Within r2SCAN meta-GGA, the (11-20) surface of MoWN2 (space group P-6m2) (4.3 Å film) is found to have a mean distance to the nearest neighbour of 2.080 Å, a distance between the film's outermost nuclei of 2.707 Å and a shortest distance between two atoms of 2.045 Å. Within DFT (PBE), ZnMgAl4O8 (space group F-43m, cubic) is found to have a shear modulus (Hill average) of 99.67 GPa, a Young's modulus (Hill average) of 253.6 GPa, a highest zone-centre vibration of the computed cell of 737.4 cm⁻¹, an energy of mixing from Al2ZnO4 and Al2MgO4 in the Fd-3m structure of -1.635 meV/atom, a Poisson's ratio (Hill average) of 0.272 and a longitudinal speed of sound in a polycrystal of 8.963 km/s. The (11-20) facet of SnGe4STe4 (space group R3m, rhombohedral) (4.2 Å thick) was studied in HSE06 hybrid DFT, where its electron affinity equals 3.74 eV. The (1 0 0) facet of InNiPdSb (space group Pmn2_1, orthorhombic) (5.5 Å thick) was studied in r²SCAN+rVV10, where its density of states within about 0.2 eV of the Fermi level equals 0.561 states/eV per atom. Within r²SCAN+rVV10, an iridium atom occupying a rhodium lattice site (IrRh) (site 3 of 3) in Rh6YLaB2 (space group P4/mmm, tetragonal) (x_Ir = 16.7%) (remark: doubtful) is found to have a density of states within about 0.4 eV of the Fermi level of 0.509 states/eV per atom. A barium atom occupying a cesium lattice site (BaCs) in KCsF2 (space group P4/mmm, tetragonal) (substitution level 1/8) was studied in DFT-LDA, where its calculated widest gap near the Fermi level equals 4.416 eV and its calculated gap between filled and empty levels equals 0.000 eV. The (110) surface of B2 RuTi (space group Pm-3m) (10.8 Å film) was studied in DFT (PBEsol), where its mean distance to the nearest neighbour equals 2.586 Å, its distance between the film's outermost nuclei equals 8.655 Å and its shortest distance between two atoms equals 2.509 Å. Within DFT (PBE), the (11-20) surface of MgGeN2 (space group R-3m) (4.4 Å film) is found to have an electron affinity of 4.12 eV.